Simulation summary

Compound	Space group	Functional	Result
La2Pd3Ga4Sn	P-4m2	r2SCAN	electrons per atom (filled shells, La 5d) 2.0; band centre from the Fermi level (filled shells, La 5d) -2.32 eV; electrons per atom (filled shells, La 4f) 0.2; band centre from the Fermi level (filled shells, La 4f) -1.72 eV; electrons per atom (filled shells, Pd 4d) 9.2; band centre from the Fermi level (filled shells, Pd 4d) -3.34 eV
Ba2Pt2Al	R-3m, #166	r²SCAN+rVV10	permittivity at 633 nm (ε1) -1.3; permittivity at 633 nm (ε2) 9.5